Q: What does LAK with a full core hole on r2SCAN geometries give for an O atom (of a hydroxyl; neighbours In at 2.22 Å (which has 6 O), In at 2.26 Å (6 O), Zn at 2.29 Å (5 O); H at 0.973 Å; 0.97 Å from the defect) at interstitial H (charge +1; as a hydroxyl; nearest metals Zn at 2.3 Å, Zn at 2.5 Å, In at 2.7 Å, In at 2.7 Å and In at 2.7 Å) in amorphous ternary oxide containing indium and zinc in a mole ratio of 1 to 2 (1 eV broadening, energy scale calibrated to ZnO's measured peak) (remark: such values missed their lab check; a learned potential made the glass)?
A: The X-ray absorption onset E_onset at the O K edge (0.25 Mb criterion) is 533.23 eV, the O K-edge XAS centroid (528–548 eV) is 539.26 eV, the O K-edge XAS peak position (1st of 2 peaks) is 535.6 eV and the E_peak (O K-edge XAS, 2nd of 2 peaks) is 539.2 eV.